Computed values

| Compound | Symmetry | System | Theory | Remark | Result |
|---|---|---|---|---|---|
| chalcopyrite MgSiP2 | - | under an applied pressure of 1.5 GPa | GGA-PBEsol | without LO-TO splitting | highest phonon wavenumber at q = 0 (without LO–TO splitting) 492 cm^-1 |
| SrNi2Zn2 | No. 69 | - | BEEF-vdW | - | density of states N(E) averaged over approximately EF ± 0.4 eV 0.531 states/eV per atom; maximum phonon frequency at Γ (simulation cell) 211.0 cm^-1 |
| SrNiRuGe2 | No. 119 | under biaxial strain of +3% in the (001) plane | LDA (VWN) | - | density of states N(E) averaged over approximately EF ± 0.2 eV 0.566 states/eV per atom |
| Ti2PtAl3 | No. 65 | - | r²SCAN+SOC | - | E_f -0.72 eV per atom |
| CdSnPAs | No. 9 | - | GGA-PBEsol | - | Voigt–Reuss–Hill shear modulus 26.53 GPa; VRH Young's modulus 69.23 GPa; maximum phonon frequency at Γ (simulation cell) 323.6 cm^-1; Voigt-Reuss-Hill Poisson ratio ν_VRH 0.305; polycrystalline longitudinal sound velocity 4.226 km/s; S-wave velocity of the polycrystalline material 2.240 km/s |
| Y2InCu3O6 | C2/m | at 8 GPa | DD-RSH-CAM+SOC | - | calculated band gap 4.28 eV |
| CsSrSb | No. 129 | - | r2SCAN meta-GGA | - | E_f -1.00 eV per atom |
| Mg2NH | No. 166 | - | GGA-PBEsol | - | volume per atom 13.0 Å^3/atom |